Computed values

| formula | symmetry | case | functional | result |
|---|---|---|---|---|
| rhombohedral Zr2Fe3Ir | #166 | transition: Curie | DFT-r2SCAN | magnetic energy difference E_disordered − E_ordered 166 meV per spin; local magnetic moment ratio m_disordered/m_ordered 97 %; pressure change on spin disordering -1.2 GPa |
| chalcostibite CuSbS2 (015) | - | - | r²SCAN+rVV10 | surface energy γ 0.45 J/m^2 |
| cubic NaBaRhH6 | #216 | - | DFT-r2SCAN | mean atomic volume 13.1 Å³ per atom |
| Bi2O2Te | I4/mmm | (116) surface | DFT-r2SCAN | surface energy γ 0.40 J/m^2 |